DFT results

diamond cubic Si (Fd-3m), Se on Si's site next to interstitial F, charge +1, C1 symmetry by HSE06 at r²SCAN's lattice -> F-Si bond distance at the defect in the 64-site cell with one k-point 1.614 angstrom
low-density a-InGaZnO4 containing one V_O, ρ = 4.75 g cm⁻³ by HSE06 (remark: a learned potential made the glass; not checked against measurements) -> sample-to-sample standard deviation of the long-range migration barrier out of the deepest site, charge state +2 0.13 eV